Calculated properties

crystal & system & functional & remark & result \\
\hline
dissociation of adsorbed SiH3CH3 into adsorbed CH3 and SiH3 on the Si-terminated (112) surface of tetragonal MoSi2 carrying 4.0 PF3 per nm² & surface cell area 1.24 nm² & optB88-vdW//rev-vdW-DF2 & the same calculation in rev-vdW-DF2 missed its lab check on clean surfaces' barriers; the layer has a lower arrangement that the search missed; counts from the reactant's rearranged layer; the top may be too high, as its layer is in a higher form than the reactant's; the search may have missed a lower arrangement of the layer; only an estimate, as no saddle converged & apparent activation energy relative to the gas-phase reactant 1.57 eV \\
reaction Ir(CH2CHCHCH2)(Cp)* → Ir(cyclo[CCHCHCHCH])(CH2CHCHCH2)* + H* on Ir(211) precovered with 7.7 NH per nm² & surface cell area 1.82 nm² & RPBE//rev-vdW-DF2 & any barrier to entering the layer is left out & apparent activation energy relative to the gas-phase reactant 2.15 eV \\
SiH3CH3(ads) → SiH2CH3(ads) + H(ads) on TaSi2(10-12) (Si termination, Br precoverage 7.9 nm⁻²) & surface cell area 1.53 nm² & RPBE//rev-vdW-DF2 & the layer has a lower arrangement that the search missed; the surface itself rearranges; the layer rearranges into a higher form than its reference, and a lower one may exist; may include a further rebuilding of the surface; only an estimate, as no saddle converged & apparent activation energy relative to the gas-phase reactant 2.10 eV; transition-state destabilisation relative to the clean surface, both energies referenced to the gas (positive = less stable) 2.09 eV \\
the reaction AlH3(N(CH3)3)* → AlH3* + N(CH3)3* on Al-terminated Al3Ti(110) precovered with 7.1 Br per nm² & 1.4 nm² cell & RPBE//rev-vdW-DF2 & the surface itself rearranges; the layer rearranges into a lower form than its reference; the search may have missed a lower arrangement of the layer; may include a further rebuilding of the surface; only an estimate, as no saddle converged & apparent activation energy relative to the gas-phase reactant 1.44 eV; transition-state destabilisation relative to the clean surface, both energies referenced to the gas (positive = less stable) 1.61 eV \\
decomposition of CH3CH(CH3)OH* to CH3CH(CH3)O* + H* over Rh(111) in the presence of coadsorbed cyclopentadienyl (Cp) at 1.9 nm⁻² & surface cell area 1.57 nm² & rev-vdW-DF2 & this method missed its lab check on clean surfaces' barriers; any barrier to entering the layer is left out & apparent activation energy relative to the gas-phase reactant -0.11 eV \\
surface step AlH(CH3)2(ads) → AlH(CH3)(ads) + CH3(ads) on Al/Sc-terminated Al3Sc(111) with a preadsorbed Cl coverage of 8.6 nm⁻² & surface cell area 1.16 nm² & RPBE//rev-vdW-DF2 & any barrier to entering the layer is left out & apparent activation energy relative to the gas-phase reactant 1.30 eV \\
splitting of adsorbed SiI3N(C(CH3)(NCH3))(CH3) into surface-bound SiI3 and N,N'-dimethylacetamidinate fragments on the CoSi2(110) face terminated by both cobalt and silicon & Me-amd: N,N'-dimethylacetamidinate & rev-vdW-DF2 & this method missed its lab check; the saddle is mainly another motion than the bond's breaking; further bonds break past the saddle & apparent activation energy relative to the gas-phase reactant -0.64 eV \\
(CH3)3CNH2(ads) → CH3C(CH2)(CH3)NH2(ads) + H(ads) on Ru(0001) at a NH precoverage of 7.9 nm⁻² & surface cell area 1.02 nm² & rev-vdW-DF2 & this method missed its lab check on clean surfaces' barriers; any barrier to entering the layer is left out & apparent activation energy relative to the gas-phase reactant 0.02 eV \\
SiHCl3* → SiHCl2* + Cl* step on Si-terminated NiSi2(111) at a PF3 precoverage of 1.7 nm⁻² & surface cell area 1.15 nm² & RPBE//rev-vdW-DF2 & DFT didn't follow the whole path & apparent activation energy relative to the gas-phase reactant 0.97 eV \\
reaction Mo((CH3)3CN)2Cl2* → Mo(CH3C(CH2)(CH3)N)((CH3)3CN)Cl2* + H* on Mo(110) precovered with 2.3 (CH3)3CN per nm² & surface cell area 1.75 nm² & optB88-vdW//rev-vdW-DF2 & the same calculation in rev-vdW-DF2 missed its lab check on clean surfaces' barriers & apparent activation energy relative to the gas-phase reactant -2.81 eV; transition-state destabilisation relative to the clean surface, both energies referenced to the gas (positive = less stable) 1.92 eV \\
surface Al(CH3)2Cl splitting into Al(CH3)Cl and CH3, all adsorbed, on Al/Co-terminated CoAl(110) precovered with 3.3 CH2CHCH2 per nm² & surface cell area 0.91 nm² & RPBE//rev-vdW-DF2 & the barrier may be too high, as the path starts above the reactants' lowest state; the saddle has no imaginary mode on a rigid slab & apparent activation energy relative to the gas-phase reactant 0.90 eV; transition-state destabilisation relative to the clean surface, both energies referenced to the gas (positive = less stable) 1.10 eV \\
reaction Ni(CO)4* → Ni(CO)3* + CO* on Ni-terminated δ-Ni2Si(100) (axes b < a < c) precovered with 13.4 Si per nm² & surface cell area 1.05 nm² & rev-vdW-DF2 & this method missed its lab check on clean surfaces' barriers & apparent activation energy relative to the gas-phase reactant -0.63 eV \\